Calculations on B2H6 adsorbed on amorphous Al₂O₃ with 7.2 OH per 100 Å² of surface (in-plane cell area 1.11 nm²) with transition-state theory on optB88-vdW//r2SCAN+rVV10 (remark: not checked against measurements; includes a surface proton's move; one patch of a glass that a learned potential made; the slab has a lower form) yield a Arrhenius activation energy of molecular desorption (250 °C) of 0.45 eV, a log10 of the rate constant of molecular desorption in s⁻¹ (150 °C) of 9.7, a log10 of the rate constant of molecular desorption in s⁻¹ (250 °C) of 10.8, a log10 of the rate constant of molecular desorption in s⁻¹ (350 °C) of 11.5 and a log10 of the rate constant of molecular desorption in s⁻¹ (450 °C) of 11.9.
Calculations on tetrakis(dimethylamido)hafnium adsorbed on a full inhibitor layer of (dimethylamino)trimethylsilane (bound by SiMe3(NMe2) + H* → SiC3H9* + C2H7N; 2.0 per nm²), less one molecule per cell, on β-Si₃N₄(0001) with 6.0 OH/nm² and 6.0 NH/nm² (in-plane cell area 1.50 nm²) with transition-state theory on rev-vdW-DF2//r2SCAN+rVV10 (remark: not checked against measurements; the slab has a lower form; with estimated vibrations) yield a Arrhenius activation energy of molecular desorption (250 °C) of 1.04 eV, a log10 of the rate constant of molecular desorption in s⁻¹ (150 °C) of 7.5, a log10 of the rate constant of molecular desorption in s⁻¹ (250 °C) of 9.8 and a log10 of the rate constant of molecular desorption in s⁻¹ (350 °C) of 11.4.
Calculations on tetrakis(dimethylamido)zirconium adsorbed on a full inhibitor layer of (dimethylamino)trimethylsilane (bound by SiMe3(NMe2) + H* → SiC3H9* + C2H7N; 2.8 per nm²) on amorphous SiO₂ with 4.1 OH per 100 Å² of surface (in-plane cell area 1.45 nm²) with transition-state theory on r2SCAN+rVV10 (remark: not checked against measurements; one patch of a glass that a learned potential made; the slab has a lower form; with estimated vibrations) yield a Arrhenius activation energy of molecular desorption (250 °C) of 0.63 eV, a log10 of the prefactor of molecular desorption in s⁻¹ (250 °C) of 19.0, a log10 of the rate constant of molecular desorption in s⁻¹ (150 °C) of 11.5 and a log10 of the rate constant of molecular desorption in s⁻¹ (250 °C) of 12.9.
Calculations on bis(ethylcyclopentadienyl)ruthenium adsorbed on a full inhibitor layer of chlorotrimethylsilane (bound by SiMe3Cl → SiC3H9* + Cl*; 2.2 per nm²), less one molecule per cell, on pristine TiN(100) (in-plane cell area 1.78 nm²) with transition-state theory on r2SCAN+rVV10 (remark: not checked against measurements; with estimated vibrations) yield a Arrhenius activation energy of molecular desorption (250 °C) of 1.48 eV, a log10 of the prefactor of molecular desorption in s⁻¹ (250 °C) of 18.2, a log10 of the rate constant of molecular desorption in s⁻¹ (150 °C) of 0.6, a log10 of the rate constant of molecular desorption in s⁻¹ (250 °C) of 4.0 and a log10 of the rate constant of molecular desorption in s⁻¹ (350 °C) of 6.2.
With transition-state theory on r2SCAN+rVV10, we obtain for MoCl5 adsorbed on a full inhibitor layer of C6H6 (bound by C6H6 → C6H5* + ½ H2; 2.6 per nm²) on clean molybdenum (110) surface (in-plane cell area 1.54 nm²) (remark: not checked against measurements; the adsorbed precursor is ionized, so this holds only at about one per cell; with estimated vibrations) a Arrhenius activation energy of molecular desorption (400 °C) of 1.77 eV, a log10 of the prefactor of molecular desorption in s⁻¹ (400 °C) of 16.8, a log10 of the rate constant of molecular desorption in s⁻¹ (250 °C) of -0.2, a log10 of the rate constant of molecular desorption in s⁻¹ (400 °C) of 3.6 and a log10 of the rate constant of molecular desorption in s⁻¹ (550 °C) of 6.0.
With transition-state theory on rev-vdW-DF2//r2SCAN+rVV10, we obtain for H2O adsorbed on a full inhibitor layer of HCOOH (bound by HCOOH → CHO2* + ½ H2; 6.7 per nm²) on clean copper (111) surface (in-plane cell area 1.48 nm²) (remark: r2SCAN+rVV10 missed its lab check on layers' densities and losses; includes a rearrangement of the surface) a Arrhenius activation energy of molecular desorption (250 °C) of 0.46 eV, a log10 of the rate constant of molecular desorption in s⁻¹ (150 °C) of 11.6 and a log10 of the rate constant of molecular desorption in s⁻¹ (250 °C) of 12.6.
With transition-state theory on rev-vdW-DF2//r2SCAN+rVV10, we obtain for diethyl sulfide adsorbed on clean ruthenium (0001) surface (in-plane cell area 1.01 nm²) (remark: this method missed its lab check on desorption) a Arrhenius activation energy of molecular desorption (250 °C) of 2.04 eV, a log10 of the rate constant of molecular desorption in s⁻¹ (150 °C) of -7.1, a log10 of the rate constant of molecular desorption in s⁻¹ (250 °C) of -2.4, a log10 of the rate constant of molecular desorption in s⁻¹ (350 °C) of 0.7 and a log10 of the rate constant of molecular desorption in s⁻¹ (450 °C) of 3.0.
With transition-state theory on rev-vdW-DF2//r2SCAN+rVV10, we obtain for Mo(CO)6 adsorbed on amorphous HfO₂ with 6.7 OH per 100 Å² of surface (in-plane cell area 1.19 nm²) (remark: not checked against measurements; one patch of a glass that a learned potential made) a Arrhenius activation energy of molecular desorption (250 °C) of 0.45 eV, a log10 of the rate constant of molecular desorption in s⁻¹ (150 °C) of 11.5 and a log10 of the rate constant of molecular desorption in s⁻¹ (250 °C) of 12.5.
Calculations on bis(ethylcyclopentadienyl)ruthenium adsorbed on a full inhibitor layer of butanal (bound by butanal → C4H7O* + ½ H2; 4.0 per nm²), less one molecule per cell, on clean tungsten (110) surface (in-plane cell area 1.48 nm²) with transition-state theory on rev-vdW-DF2//r2SCAN+rVV10 (remark: not checked against measurements; with estimated vibrations) yield a Arrhenius activation energy of molecular desorption (250 °C) of 0.70 eV, a log10 of the rate constant of molecular desorption in s⁻¹ (150 °C) of 9.8, a log10 of the rate constant of molecular desorption in s⁻¹ (250 °C) of 11.5 and a log10 of the rate constant of molecular desorption in s⁻¹ (350 °C) of 12.5.
Calculations on H2 adsorbed on a full inhibitor layer of butylphosphonic acid (bound by BuPO3H2 + OH* → PC4H10O3* + H2O; 3.4 per nm²) on amorphous TiO₂ with 4.1 OH per 100 Å² of surface (in-plane cell area 1.46 nm²) with transition-state theory on HSE06-D3(BJ)//r2SCAN+rVV10 (remark: r2SCAN+rVV10 missed its lab check on layers' densities and losses; one patch of a glass that a learned potential made) yield a Arrhenius activation energy of molecular desorption (250 °C) of 0.02 eV, a log10 of the rate constant of molecular desorption in s⁻¹ (150 °C) of 11.9, a log10 of the rate constant of molecular desorption in s⁻¹ (250 °C) of 12.0, a log10 of the rate constant of molecular desorption in s⁻¹ (350 °C) of 12.0 and a log10 of the rate constant of molecular desorption in s⁻¹ (450 °C) of 12.0.